Crystal & Space group & Case & Method & Remark & Electron work function [eV] & experiment \\
\hline
(001)-oriented CoGa$_{2}$ surface & Cmcm, orthorhombic & 12.1 Å thick & r²SCAN+rVV10 & - & 4.34 & - \\
(0001)-oriented hcp calcium surface & P6$_{3}$/mmc, hexagonal & 9.6 Å thick & OFR2 & - & 3.08 & Ca (Fm-3m): work function 2.9 eV (photoelectric, photocathode table) \\
Nb2Ru3In & P4/mmm & (110) surface, 4.5 Å film & hybrid DFT (HSE06) & - & 4.55 & - \\
AuCu4 & I4/m & (110) surface, 8.3 Å film & DFT (PBEsol) & - & 4.47 & - \\
BaMgAu & - & (101) thin film, around 12 Å in thickness, indices relative to the ordered structure's axes, outermost Au exchanged for Cu & DFT (r2SCAN) & - & 3.32 & - \\
Ca1 Mn1 Ni1 P2(100) surface & I-4m2 & 5.7 Å thick & hybrid DFT (HSE06) & doubtful & 4.02 & - \\
Zr$_{6}$Ga$_{2}$Al & - & (10$\bar{1}$0) thin film, around 13 Å in thickness, indices relative to the ordered structure's axes, outermost Ga exchanged for In & N12 & - & 3.67 & - \\
(100)-oriented NbMoO$_{4}$ surface & I$\bar{4}$m2, tetragonal & 4.0 Å thick & DFT (r2SCAN) & - & 4.10 & - \\
Fe2Ir & Cmcm & (001) surface, 10.1 Å film & DFT (r2SCAN) & not the ground state; doubtful & 4.97 & - \\
(110)-oriented Sc$_{2}$NO surface & C2/c, monoclinic & 9.5 Å thick & hybrid DFT (HSE06) & - & 3.29 & - \\
(110)-oriented CdSnBi$_{2}$ surface & I$\bar{4}$2d, tetragonal & 7.1 Å thick & mBEEF & - & 4.58 & - \\
BaCuGa3 & I4mm & (100) surface, 8.8 Å film & hybrid DFT (HSE06) & - & 3.31 & - \\
(001)-oriented PdAg$_{2}$ surface & I4/mmm, tetragonal & 11.8 Å thick & SCAN+rVV10 & - & 4.48 & - \\
EuIrSn2 & Cmcm & (010) surface, 16.5 Å film & HISS & - & 3.00 & - \\
(110)-oriented Mg$_{5}$In$_{4}$Al surface & P4/mmm, tetragonal & 9.0 Å thick & DFT (r2SCAN) & - & 3.94 & - \\
(110)-oriented ScPdAuZn surface & F$\bar{4}$3m, cubic & 11.3 Å thick & HISS+SOC & - & 4.04 & - \\
(10$\bar{1}$0)-oriented Mg$_{2}$Tl surface & P$\bar{6}$2m, hexagonal & 21.1 Å thick & r²SCAN+D4 & - & 3.86 & - \\
Ta$_{2}$WB$_{2}$ & - & (100) thin film, around 12 Å in thickness, indices relative to the ordered structure's axes, outermost Ta exchanged for Ti & HSE12s & - & 3.95 & - \\
SrPdAuAs$_{2}$ & - & (100) thin film, thickness: approx. 9 Å, indexing: ordered cell & hybrid DFT (HSE06) & - & 4.10 & - \\
MoRu2Ni2 & I4mm & (110) surface, 3.7 Å film & DFT (r2SCAN) & - & 4.70 & - \\
(10$\bar{1}$0)-oriented ScZn$_{2}$ surface & P6$_{3}$/mmc, hexagonal & 4.5 Å thick & hybrid DFT (HSE06) & - & 3.59 & - \\
(0001)-oriented Mg$_{4}$NiCu$_{2}$ surface & R$\bar{3}$m, rhombohedral & 21.0 Å thick & DFT (PBEsol) & - & 3.40 & - \\
MnPt$_{2}$Ni$_{9}$ & - & (0001) thin film, ≈12-Å-thick layer, film plane {111} in the underlying cubic frame, outermost Ni exchanged for Co & DFT (PBEsol) & - & 5.29 & - \\
(010)-oriented LaNi$_{2}$Al$_{5}$ surface & Immm, orthorhombic & 10.5 Å thick & DFT (PBEsol) & - & 3.97 & - \\
(11$\bar{2}$0)-oriented V$_{4}$AuCuC$_{2}$ surface & P$\bar{6}$m2, hexagonal & 7.2 Å thick & DFT (r2SCAN) & - & 4.03 & - \\
MnAu3 & P63/mmc & (0001) surface, 7.0 Å film & optPBE-vdW & not the ground state & 4.99 & - \\
(001)-oriented Sc$_{2}$N surface & I4$_{1}$/amd, tetragonal & 11.8 Å thick & r²SCAN+rVV10 & - & 2.89 & - \\
(10$\bar{1}$0)-oriented WCoGe surface & P$\bar{6}$2m, hexagonal & 10.4 Å thick & r²SCAN+rVV10 & doubtful: the cells may differ in a second way, such as a distortion that only some of them made, so their differences needn't come from the stated change & 4.45 & - \\
(110)-oriented TaNb$_{2}$Mo$_{3}$ surface & P4/mmm, tetragonal & 6.8 Å thick & v2-sregTM & - & 4.73 & - \\
ScAlGe & Cmcm & (010) surface, 19.6 Å film & MVS & - & 2.90 & - \\
(100)-oriented HfPd$_{5}$Cu$_{2}$ surface & I4/mmm, tetragonal & 4.0 Å thick & DFT (r2SCAN) & - & 4.74 & - \\
TiCr$_{3}$Te$_{8}$ & R$\bar{3}$m, rhombohedral & two-dimensional (2D) nanosheet, 2-layer slab & r²SCAN+rVV10 & doubtful & 5.43 & - \\